Computed values

Compound, Case, Functional, Remark, Result
OH adsorbed on Ir(111) precovered with 11.6 F per nm², 1.03 nm² cell, optB88-vdW//rev-vdW-DF2, the same calculation in rev-vdW-DF2 missed its lab check on clean surfaces, formation energy referenced to gas-phase H₂O and H₂ -0.28 eV; shift in adsorption energy vs. the clean surface (positive if weaker) -0.45 eV
Ru(acac) adsorbed on Ru/Si-terminated CsCl-type RuSi(110), acac: acetylacetonate, RPBE//rev-vdW-DF2, the same calculation in rev-vdW-DF2 missed its lab check, "ΔE_form (ref. Ru(s), CH₄(g), H₂O(g), H₂(g)) 6.97 eV"
SiCl₃ on the (111) surface of molybdenum, -, optB88-vdW//rev-vdW-DF2, "the same calculation in rev-vdW-DF2 missed its lab check; some starts fell apart, so it may be short-lived", "formation energy (gas-phase references: HCl, SiH₄, H₂) -5.11 eV"
CHC(C)OH on the (211) surface of rhodium, -, rev-vdW-DF2, this method missed its lab check, "formation energy (gas-phase references: CH₄, H₂O, H₂) 2.72 eV"
cyclo[C(CHCH)CH(O)CHCHCHCH](ads) on Ru(101̄1), -, rev-vdW-DF2, this method missed its lab check, "formation energy (gas-phase references: CH₄, H₂O, H₂) 5.94 eV"
(O₂)_i in low-density a-InGaZnO₄ (ρ = 5.24 g cm⁻³), "at a site beside a void where it rests at charge 0 as a triplet O2 molecule, with O bonded to no metal, and O bonded to no metal, Fermi level at the conduction band minimum, against O2 gas", HSE06 (relaxed in HSE06), "a learned potential made the glass; not checked against measurements, and a related check on crystals missed; without dispersion; one site in one model; includes a lasting rearrangement of the glass", formation energy in charge state -2 -1.37 eV
SiHN(CH₃)₂ adsorbed on the Co/Si-terminated CoSi(100) surface, -, optB88-vdW//rev-vdW-DF2, the same calculation in rev-vdW-DF2 missed its lab check, "formation energy ΔE_f with respect to gaseous CH₄, NH₃, SiH₄ and H₂ 0.18 eV"
chlorine-on-oxygen substitutional defect in amorphous indium-gallium-zinc oxide (In:Ga:Zn molar ratio of 3:2:1), "at an O site originally bonded to Ga at 1.88 Å, Zn at 1.98 Å, In at 2.36 Å, In at 2.58 Å, Fermi level at the conduction band minimum, against ½Cl2 and ½O2", HISS, a learned potential made the glass; not checked against measurements; one site in one model, formation energy in charge state +1 1.48 eV
CH₂C(O)CHC(CH₂)O(ads) on the mixed Ni–Si termination of NiSi(010) (unit cell edges b < a < c), -, rev-vdW-DF2, this method missed its lab check, "formation energy (gas-phase references: CH₄, H₂O, H₂) 3.46 eV"
nitrogen-on-oxygen substitutional defect in amorphous indium-gallium-zinc oxide (In:Ga:Zn molar ratio of 1:1:2), "at an O site originally bonded to Zn at 1.92 Å, Zn at 1.95 Å, In at 2.11 Å, Fermi level at the conduction band minimum, against ½N2 and ½O2", DD-PBE0, "a learned potential made the glass; not checked against measurements, and a related check on crystals missed; a single hole may be bound too weakly; one site in one model", formation energy in charge state 0 4.68 eV
SiFI adsorbed on Si/Ti-terminated C54-TiSi2(131) (axes a < b < c), -, RPBE//rev-vdW-DF2, "the same calculation in rev-vdW-DF2 missed its lab check; some starts fell apart, so it may be short-lived", "formation energy ΔE_f with respect to gaseous HF, SiH₄, HI and H₂ -2.84 eV"
surface-bound Al(CH₃)Cl on aluminum-terminated θ-CuAl₂(001), -, RPBE//rev-vdW-DF2, the same calculation in rev-vdW-DF2 missed its lab check, "ΔE_form (ref. Al(s), CH₄(g), HCl(g), H₂(g)) -0.96 eV"
AlH(CH₃)₂Cl adsorbed on the Al-terminated RuAl(100) surface, -, optB88-vdW//rev-vdW-DF2, the same calculation in rev-vdW-DF2 missed its lab check, "ΔE_form (ref. Al(s), CH₄(g), HCl(g), H₂(g)) -2.38 eV"
H_i in a-In-Zn-O (In:Zn = 1:2), "mean over 5 sites with 3 Zn around the hydroxyl's O, Fermi level at the conduction band minimum, against ½H2", hybrid DFT (HSE06), a learned potential made the glass; not checked against measurements, formation energy in charge state +1 -0.98 eV
water interstitial (H2O or 2 OH) in amorphous In-Ga-Zn oxide of atomic ratio In:Ga:Zn = 10:1:1, "at a site beside a void where it rests at charge 0 as two hydroxyls, with O bonded to Zn at 2.11 Å, In at 2.16 Å, In at 2.26 Å, and O bonded to Zn at 2.10 Å, In at 2.14 Å, In at 2.39 Å, Fermi level at the conduction band minimum, against water vapour", hybrid DFT (HSE06), "a learned potential made the glass; not checked against measurements, and a related check on crystals missed; without dispersion; one site in one model", formation energy in charge state 0 -0.96 eV
MoH₂ bound to the (001) face of β-Mo₂N terminated by both molybdenum and nitrogen, -, rev-vdW-DF2, this method missed its lab check, formation energy relative to Mo(s) and H₂(g) 0.44 eV
F interstitial in amorphous In₂O₃, "at a site where it rests at charge -1 as a fluoride ion, with F bonded to In at 2.17 Å, In at 2.26 Å, In at 2.55 Å, Fermi level at the conduction band minimum, against ½F2", DFT (r2SCAN), a learned potential made the glass; not checked against measurements; one site in one model, formation energy in charge state -1 -2.81 eV
SiCl2OH adsorbed on Si-terminated Mo3Si(110), -, r2SCAN+rVV10//rev-vdW-DF2, the same calculation in rev-vdW-DF2 missed its lab check, "formation energy ΔE_f with respect to gaseous H₂O, SiH₄, HCl and H₂ -3.79 eV"
Ti(CH2) adsorbed on Al-terminated Al3Ti(110), -, r2SCAN+rVV10//rev-vdW-DF2, the same calculation in rev-vdW-DF2 missed its lab check; the program warned about an electronic state, "reaction energy of formation from solid titanium, gaseous CH₄ and gaseous H₂ 0.90 eV"
CH₃C(O)CHC(O)CH₂O on the (111) surface of copper, -, rev-vdW-DF2, this method missed its lab check, "formation energy (gas-phase references: CH₄, H₂O, H₂) 6.23 eV"
CHCC adsorbate on the silicon-terminated (112) face of tetragonal-phase MoSi₂, -, RPBE//rev-vdW-DF2, the same calculation in rev-vdW-DF2 missed its lab check, formation energy referenced to gas-phase CH₄ and H₂ 4.82 eV
H interstitial near the amorphous Al₂O₃/amorphous SiO₂ interface, "1.5 Å into the amorphous SiO2 from interface 2, bonded to 1 O at charge +1, bonded to 1 Al at charge -1, Fermi level at the VBM of amorphous Al2O3, against H2 molecules", hybrid DFT (HSE06), one site in one model; not checked against measurements, defect formation energy in charge state +1 -3.34 eV; defect formation energy in charge state 0 2.38 eV
F on O's site in amorphous In-Ga oxide (In:Ga = 2:1), "at an O site originally bonded to Ga at 1.87 Å, Ga at 1.92 Å, In at 2.24 Å, Fermi level at the conduction band minimum, against ½F2 and ½O2", HISS, a learned potential made the glass; not checked against measurements; one site in one model; may include the glass's own relaxation, formation energy in charge state +1 -1.13 eV
COOH adsorbed on the Al-terminated Al₃Ta(110) surface, -, optB88-vdW//rev-vdW-DF2, the same calculation in rev-vdW-DF2 missed its lab check, "formation energy (gas-phase references: H₂O, CH₄, H₂) 1.04 eV"
RhCp(CO) adsorbed on Si-terminated MnP-type RhSi(011) (axes b < a < c), -, RPBE//rev-vdW-DF2, the same calculation in rev-vdW-DF2 missed its lab check, "ΔE_form (ref. Rh(s), CH₄(g), H₂O(g), H₂(g)) 7.56 eV"